Calculated properties

At the r2SCAN+rVV10//rev-vdW-DF2 level, dissociation of adsorbed SiH2OH into SiHOH* and H* on Si-terminated t-MoSi2(112) (tetragonal) (remark: not checked against measurements) shows a reaction energy at infinite separation of the adsorbed species of -0.28 eV.

At the rev-vdW-DF2 level, AlHBr2 on the γ-TiAl(110) surface terminated by Al (remark: this method missed its lab check) shows a binding energy to the surface (negative if bound) of -2.10 eV and a formation energy (reference species: Al(s), HBr(g), H2(g)) of -3.75 eV.

According to transition-state theory on r2SCAN+rVV10, the reaction MoOCl4 → MoOCl3* + Cl* at a full inhibitor layer of trimethoxy(propyl)silane (bound by Si(nPr)(OMe)3 → SiC5H13O2* + CH2O* + ½ H2; 2.0 per nm²) on clean molybdenum (110) surface (A = 1.54 nm², P = 10 Pa) (remark: not checked against measurements; an unconfirmed saddle; the inhibitors move aside, over an unknown barrier; with estimated vibrations) has an Arrhenius activation energy at 400 °C, relative to the adsorbed state of 0.24 eV, a log10 of the prefactor of the reaction from the adsorbed state in s⁻¹ at 400 °C of 13.2, a log10 of the rate constant from the adsorbed state in s⁻¹ at 400 °C of 11.4, a log10 kr (reverse reaction, kr in s⁻¹) at 400 °C of 11.1 and a log10 of the forward turnover frequency in s⁻¹ at 400 °C, neglecting the reverse reaction of 4.1.

At the r²SCAN level, polar orthorhombic (Pca21) HfO2 (coherent with the (111) plane of the polar phase at -2% biaxial strain, in its own most stable orientation) (remark: not checked against measurements) shows a calculated bandgap of 4.98 eV.